Calculated properties

crystal	space group	system	functional	formation energy [eV per atom]
CoGeMoSe$_{6}$	P6$_{3}$mc, hexagonal	-	r²SCAN+rVV10	-0.32
titanium tin tungsten oxide TiSnWO$_{7}$	P2$_{1}$, monoclinic	-	r²SCAN+rVV10	-2.52
Hf4S5	Cm	no spin	r²SCAN+rVV10	-1.76
iron oxide Fe$_{11}$O$_{12}$	P$\bar{1}$, triclinic	-	r²SCAN+U	-1.47
BaTaAg intermetallic	Pmmn, orthorhombic	-	r2SCAN meta-GGA	-0.12
InCuCo$_{2}$MnSi	P3m1, trigonal	-	r2SCAN meta-GGA	-0.30
bismuth zinc zirconium oxide Bi$_{2}$ZnZrO$_{6}$	Cmc2$_{1}$, orthorhombic	-	r²SCAN+rVV10	-2.08
lithium copper manganese oxide LiCuMn$_{2}$O$_{4}$	C2/m, monoclinic	-	r²SCAN+U	-1.83
Mn4FeCo7Zn8	P1	-	r2SCAN meta-GGA	-0.08
manganese aluminum silicide Mn$_{3}$Al$_{2}$Si$_{4}$	Cmcm, orthorhombic	-	r2SCAN meta-GGA	-0.26
VWCu$_{2}$ intermetallic	P$\bar{1}$, triclinic	-	r2SCAN meta-GGA	-0.01
indium hafnium oxide In$_{2}$HfO$_{5}$	P$\bar{1}$, triclinic	-	r2SCAN meta-GGA	-2.52
lithium copper magnesium oxide LiCuMg$_{6}$O$_{8}$	Fm$\bar{3}$m, cubic	-	r²SCAN+U	-2.60
lutetium molybdenum oxide Lu$_{2}$MoO$_{5}$	C2/m, monoclinic	-	r2SCAN meta-GGA	-3.18
Sr3Er2Ru12O36	P-3m1	-	r2SCAN meta-GGA	-1.63
lithium nickel iron oxide Li$_{2}$NiFe$_{2}$O$_{5}$	C2/m, monoclinic	-	r²SCAN+U	-1.79